DFT results

At the vdW-DF level, Zn substituting for Li (next to 1 Bi, 10 Li and 3 Sb) in Li6SbBi (R-3m) (under -0.5% of biaxial strain in the (0001) plane ({111} on the underlying cubic axes), 1 in 24) (remark: doubtful) shows a substitution energy E$_{sub}$ of 1.65 eV.